Calculated properties

formula	space group	system	functional	result
rhombohedral CuAl5	R-3c	-	DFT-PBE	average DOS within approximately ±0.4 eV of the Fermi level 0.441 states/eV per atom
monoclinic CuCo2InO4	C2/m	(001) in-plane biaxial strain of +1%	DFT-PBEsol	average DOS within approximately ±0.2 eV of the Fermi level 0.461 states/eV per atom; E(ε) − E(0) 1.707 meV atom⁻¹; mean biaxial stress (tension positive) 2.597 GPa
GeSiN2O	P21	-	r²SCAN0	calculated minimum direct energy gap 6.289 eV
hexagonal CaLiAs	P-62m	-	PET-OMAD-S (machine-learned potential)	softest optical mode frequency at q = 0 (negative if unstable) 119.7 1/cm